Calculated properties

Sn₂PtS₆, 2D sheet by MACE-MPA-0 (machine-learned potential) (remark: without LO-TO splitting) -> highest zone-center phonon 324 cm-1
Cu2HgSnS2Se2 [P1], at 1 GPa by PBEsol -> calculated band gap 0.0 eV
FeCo₃Ni [P2₁/m] by EAM (force field) (remark: without LO-TO splitting) -> highest zone-center phonon 312 cm-1
IrRh₆In [P4/mmm], +1.5% uniaxial strain along [001] by rev-vdW-DF2 -> density of states within about 0.2 eV of the Fermi level 0.917 states/eV per atom
BaSrAl4O4Se4 [C222] by r²SCAN -> volume 23 Å³/atom
V2FePtNi4Pd4 [P1] by PET-OMat-S (machine-learned potential) -> bulk modulus 176 GPa
HfTi₂Si₃ [P1̄] by LDA -> density of states within about 0.4 eV of the Fermi level 0.437 states/eV per atom
corundum-type indium oxide [R3̄c], -3% uniaxial strain along [1-100] by r²SCAN -> energy relative to the unstrained cell 7.489 meV/atom, uniaxial stress, positive in tension -6.028 GPa